First-principles data

| compound | space group | functional | result |
|---|---|---|---|
| Ba3In2NpO9 | P-3m1, No. 164 | DFT-r2SCAN | in-plane electron effective mass m*ab 20 m0; c-axis electron effective mass 46 m0 |
| C7H4AsF7N4S3 | P-1, No. 2 | r²SCAN+rVV10 | electron effective mass at 5° from the a axis 1.8 m0; electron effective mass at 6° from the normal to the ac plane 14 m0 |
| Mg2ZnS3 | Cc, No. 9 | DFT-r2SCAN | electron effective mass in a direction tilted 22 degrees from the perpendicular to the ab plane 0.26 m0; electron effective mass at 22° from the a axis 0.27 m0; effective mass of electrons along the crystallographic b axis 0.27 m0 |
| SrCa3Mg4Si8O24 | P2, No. 3 | DFT-r2SCAN | conduction-band effective mass 17° off the bc-plane normal 0.42 m0; effective mass of electrons along the crystallographic b axis 0.47 m0; electron effective mass along a direction 17° from [001] 0.48 m0 |
| Cs4PbO4 | P21/c, No. 14 | r²SCAN+rVV10 | electron effective mass in a direction tilted 2 degrees from the perpendicular to the ab plane 0.53 m0; effective mass of electrons along the crystallographic b axis 0.54 m0; electron effective mass at 2° from the a axis 0.58 m0 |
| CaAg2O4 | I41/a | DFT-r2SCAN | in-plane electron effective mass m*ab 1.4 m0; c-axis electron effective mass 4.9 m0 |
| V2O3F3 | C2, No. 5 | r²SCAN+U | effective mass of electrons at an angle of 5° to [10−1] 1.8 m0; effective mass of electrons at an angle of 7° to [101] 5.6 m0; effective mass of electrons along the crystallographic b axis 6.0 m0 |
| La4MnOSe6 | P63mc, No. 186 | DFT-r2SCAN | in-plane electron effective mass m*ab 3.3 m0; c-axis electron effective mass 1.8 m0 |
| ZnInAlS4 | I-4, No. 82 | DFT-r2SCAN | in-plane electron effective mass m*ab 0.25 m0; c-axis electron effective mass 0.35 m0 |
| Na2CuP | Cmcm, No. 63 | DFT-r2SCAN | c-axis electron effective mass 0.12 m0; effective mass of electrons along the crystallographic b axis 0.87 m0; electron m* (∥ a) 1.0 m0 |
| AuScO2 | P63/mmc, No. 194 | DFT-r2SCAN | in-plane electron effective mass m*ab 1.6 m0; c-axis electron effective mass 0.33 m0 |
| CaAg4F6 | P1, No. 1 | DFT-r2SCAN | effective mass of electrons at an angle of 8° to [1−11] 0.51 m0; electron effective mass at 12° from the a axis 0.57 m0; effective mass of electrons at an angle of 6° to [111] 0.67 m0 |